Relaxed structures from a DFT study of the recoil ejection of F from the surface of initially bare Al(100), then modified (added F: 25.1 per nm²)

They can include metastable forms, forms that only their symmetry keeps from distorting, and reference structures, such as a clean host or a free molecule. Many lattices were held, and may come from another functional. Learned potentials proposed many of the starting structures, and made any amorphous part.

A slab (80 Al and 32 F atoms), relaxed in r2SCAN with the first 32 atoms held:
112
Lattice="11.281 0 0 0 11.281 0 0 0 25.6" pbc="T T F"
Al 1.41 1.41 2
Al 4.23 1.41 2
Al 7.051 1.41 2
Al 9.871 1.41 2
Al 1.41 4.23 2
Al 4.23 4.23 2
Al 7.051 4.23 2
Al 9.871 4.23 2
Al 1.41 7.051 2
Al 4.23 7.051 2
Al 7.051 7.051 2
Al 9.871 7.051 2
Al 1.41 9.871 2
Al 4.23 9.871 2
Al 7.051 9.871 2
Al 9.871 9.871 2
Al 0 0 3.994
Al 2.82 0 3.994
Al 5.641 0 3.994
Al 8.461 0 3.994
Al 0 2.82 3.994
Al 2.82 2.82 3.994
Al 5.641 2.82 3.994
Al 8.461 2.82 3.994
Al 0 5.641 3.994
Al 2.82 5.641 3.994
Al 5.641 5.641 3.994
Al 8.461 5.641 3.994
Al 0 8.461 3.994
Al 2.82 8.461 3.994
Al 5.641 8.461 3.994
Al 8.461 8.461 3.994
Al 1.41 1.41 6.075
Al 4.21 1.41 6.07
Al 7.048 1.41 6.142
Al 9.892 1.41 6.064
Al 1.41 4.23 6.075
Al 4.21 4.23 6.07
Al 7.048 4.231 6.142
Al 9.892 4.23 6.064
Al 1.41 7.05 6.075
Al 4.21 7.051 6.07
Al 7.048 7.051 6.142
Al 9.892 7.051 6.064
Al 1.41 9.871 6.075
Al 4.21 9.871 6.07
Al 7.048 9.871 6.142
Al 9.892 9.871 6.064
Al 0.041 0 8.081
Al 2.78 0 8.086
Al 5.531 0.001 8.109
Al 8.576 0.001 8.097
Al 0.041 2.82 8.081
Al 2.78 2.82 8.086
Al 5.531 2.821 8.109
Al 8.576 2.821 8.097
Al 0.041 5.641 8.081
Al 2.78 5.641 8.086
Al 5.531 5.641 8.109
Al 8.576 5.641 8.097
Al 0.041 8.461 8.081
Al 2.78 8.461 8.086
Al 5.531 8.461 8.109
Al 8.576 8.461 8.097
Al 7.066 1.411 9.905
Al 7.066 4.231 9.905
Al 7.066 7.051 9.905
Al 7.066 9.872 9.905
F 3.296 1.41 11.255
F 10.888 1.41 11.254
F 3.296 4.23 11.255
F 10.888 4.23 11.254
F 3.296 7.051 11.255
F 10.888 7.05 11.254
F 3.296 9.871 11.255
F 10.888 9.871 11.254
Al 7.09 0 12.259
Al 7.09 2.82 12.259
Al 7.09 5.641 12.259
Al 7.09 8.461 12.259
F 1.452 0 12.415
Al 3.313 0 12.424
F 5.156 0 12.396
F 9.021 0 12.396
Al 10.87 0 12.423
F 1.452 2.82 12.415
Al 3.313 2.821 12.424
F 5.156 2.82 12.396
F 9.021 2.82 12.396
Al 10.87 2.82 12.423
F 1.452 5.641 12.415
Al 3.313 5.641 12.424
F 5.156 5.641 12.396
F 9.021 5.64 12.396
Al 10.87 5.641 12.423
F 1.452 8.461 12.415
Al 3.313 8.461 12.424
F 5.156 8.461 12.396
F 9.021 8.46 12.396
Al 10.87 8.461 12.423
F 7.086 1.41 13.389
F 7.086 4.23 13.389
F 7.086 7.051 13.389
F 7.086 9.871 13.389
F 3.304 1.41 13.584
F 10.878 1.411 13.582
F 3.304 4.231 13.584
F 10.878 4.231 13.582
F 3.304 7.051 13.584
F 10.878 7.051 13.582
F 3.304 9.871 13.584
F 10.878 9.871 13.582
